{"formula": "Sn₂Ba₃N₂", "sg": "P2₁/m", "xc": "PBEsol", "Allen–Dynes logarithmic average frequency [meV]": 9.6, "λL (clean limit) [nm]": 104, "clean-limit coherence length [nm]": 3724, "λ × mean-squared phonon energy [meV²]": 118}
{"formula": "La2SeCl2", "sg": "R-3m", "xc": "PBEsol", "Allen–Dynes logarithmic average frequency [meV]": 10.5, "λ × mean-squared phonon energy [meV²]": 59}
{"formula": "VHfB₄", "sg": "P6/mmm", "xc": "PBEsol", "Allen–Dynes logarithmic average frequency [meV]": 40.2, "λ × mean-squared phonon energy [meV²]": 919}
{"formula": "La4Cu", "sg": "I4/m", "xc": "PBEsol", "Allen–Dynes logarithmic average frequency [meV]": 6.5, "λL (clean limit) [nm]": 88, "clean-limit coherence length [nm]": 23, "relative width of the superconducting gap distribution on the Fermi surface [%]": 23, "λ × mean-squared phonon energy [meV²]": 74}
{"formula": "Al₆Ag₅", "sg": "C2/m", "case": "spin-orbit: if heavy", "xc": "r2SCAN", "Allen–Dynes logarithmic average frequency [meV]": 14.2, "intrinsic London penetration depth from r²SCAN, with any correction for spin-orbit coupling [nm]": 38, "ξ0 (clean limit, r2SCAN + any SOC correction) [nm]": 2826, "λ⟨ω²⟩ (r2SCAN, with any SOC correction) [meV²]": 177}
{"formula": "In₄SbS₃", "sg": "I4/mmm", "xc": "PBEsol", "Allen–Dynes logarithmic average frequency [meV]": 12.4, "λL (clean limit) [nm]": 52, "clean-limit coherence length [nm]": 72, "relative width of the superconducting gap distribution on the Fermi surface [%]": 37, "λ × mean-squared phonon energy [meV²]": 204}
{"formula": "La4Mg", "sg": "I4/m", "xc": "PBEsol", "Allen–Dynes logarithmic average frequency [meV]": 6.7, "λL (clean limit) [nm]": 82, "clean-limit coherence length [nm]": 25, "relative width of the superconducting gap distribution on the Fermi surface [%]": 16, "λ × mean-squared phonon energy [meV²]": 76}
{"formula": "Cd₄BaGe₂", "sg": "P4₂/mnm", "xc": "PBEsol", "Allen–Dynes logarithmic average frequency [meV]": 8.0, "λL (clean limit) [nm]": 66, "clean-limit coherence length [nm]": 211, "relative width of the superconducting gap distribution on the Fermi surface [%]": 30, "λ × mean-squared phonon energy [meV²]": 79}
{"formula": "In₄TiMg₂", "sg": "I4/mmm", "xc": "PBEsol", "Allen–Dynes logarithmic average frequency [meV]": 11.1, "λ × mean-squared phonon energy [meV²]": 69}
{"formula": "VTi₂C₃", "sg": "Immm", "xc": "PBEsol", "Allen–Dynes logarithmic average frequency [meV]": 40.9, "λL (clean limit) [nm]": 52, "clean-limit coherence length [nm]": 175, "relative width of the superconducting gap distribution on the Fermi surface [%]": 59, "λ × mean-squared phonon energy [meV²]": 1263}
{"formula": "Pt₃LaSi", "sg": "P4mm", "xc": "PBEsol", "Allen–Dynes logarithmic average frequency [meV]": 12.1, "λL (clean limit) [nm]": 56, "clean-limit coherence length [nm]": 371, "relative width of the superconducting gap distribution on the Fermi surface [%]": 31, "λ × mean-squared phonon energy [meV²]": 158}
{"formula": "Ir3S8", "sg": "R-3", "xc": "PBEsol", "Allen–Dynes logarithmic average frequency [meV]": 20.7, "λL (clean limit) [nm]": 140, "clean-limit coherence length [nm]": 71, "relative width of the superconducting gap distribution on the Fermi surface [%]": 72, "λ × mean-squared phonon energy [meV²]": 396}